Computed values

formula, symmetry, functional, result
CaPtGe, Imm2, r2SCAN, nearest neighbours (Pt–Ge) 2.53 Å; nearest neighbours (Ca–Ge) 3.02 Å; nearest neighbours (Ca–Pt) 3.04 Å
Y4Bi2AsP, P2/m, r2SCAN+rVV10, volume 27.1 Å³/atom
Cu3MnGa2Se6, Fdd2, r2SCAN, magnetisation 0.18 T; spin polarisation at Fermi level 98 %
Nb7S12, C2/m, r2SCAN+rVV10, elastic constant (C11) 195 GPa; elastic constant (C12) 50.2 GPa; elastic constant (C13) 19.0 GPa; elastic constant (C22) 195 GPa; elastic constant (C23) 18.9 GPa; elastic constant (C33) 85.5 GPa